formula, system, theory, remark, result
H at an interstitial site in amorphous Ga-Zn oxide (Ga:Zn = 2:1 at. ratio), sample-averaged, HSE06 (relaxed in HSE06) + transition-state theory with r2SCAN prefactors, "a learned potential made the glass; the activation energy is too high, to judge by measurements", "E_a of defect diffusion in charge state +1, 100–400 °C 1.21 eV"
"Ge(100)-(2×1), with one H on each dimer atom", "etch step (*Ge)2(*GeH)GeH + HCl(g) → (*Ge)2(*GeH)GeCl + H2(g) (HCl replacing H), 1.28 nm² cell", HSE06-D3(BJ)//r2SCAN+rVV10, "its k-points omit Γ, so the gap may be too wide", position of the slab's lowest empty electronic level after the step and loss of any gaseous product (vacuum level set to zero) -3.67 eV
asymmetric 51.7° grain boundary (6 -8 5)/(2 0 -1) (Σ25) in fluorite CoSi2, -, PBEsol + Landauer transport, the same calculation in r2SCAN missed its lab check on pure metals' clean boundaries; may depend on the cell's size; may not be converged, resistance–area product (RA) 1.99 fΩ m²; mean electron reflection probability for incidence from the (6 -8 5) grain 62.4 %; mean electron reflection probability for incidence from the (2 0 -1) grain 61.5 %; Landauer conductance per unit area 0.3109 ×10¹⁵ S/m²
near-interface Si vacancy in Si4O5N2/Si(001), "depth 8.9 Å in Si (interface 2), site coordinated by 4 Si", TASK, one site in one model; one charge is only metastable; a nearby site is lower; a lower state of another sort isn't counted; a broken-symmetry spin state; the same calculation in HSE06 missed its lab check, +1/0 trap level above the silicon valence band edge -0.20 eV
the gas-phase dissociation CrO2HEt → CrO2H + C2H5, -, B2GP-PLYP-D3(BJ)//ωB97X-D3(BJ), not checked against measurements; the double hybrid and the other functionals disagree; spin-contaminated, ΔE_diss(0 K) 4.87 eV
(101)[010] symmetrical tilt grain boundary in the β phase of tin, -, r2SCAN, this method missed its lab check; r2SCAN puts another bulk phase lower; sensitive to the k-points, grain boundary formation energy 0.082 J/m2; excess volume per unit area 0.13 Å
β-N4Si3, "Au at the Si position (Au(Si)), net magnetization 2 μB (q = +1), 1 μB (q = 0)", HSE06, the spin is unsure; such energies were too low in their lab check, vertical photoluminescence energy for electron capture at charge +1 4.79 eV; vertical absorption energy for exciting a valence band electron to the defect at charge +1 0.98 eV
a free-standing (100) film of 6 cation layers cut from antipolar orthorhombic (Pbca) ZrO2, "indexed on a 10.1 × 5.3 × 5.1 Å cell, at +1.5% biaxial strain, bare", r2SCAN on r2SCAN+rVV10 geometries, not checked against measurements, "E_surf (mean of both faces, relative to the equally strained crystal) 1.79 J/m2; energy above the unstrained bulk P21/c phase 565.8 meV per cation; bulk energy change from the unstrained monoclinic (P21/c) phase to the parent crystal at the slab's strain 53.7 meV per cation; magnitude of the vacuum-level step across the film 0.00 eV"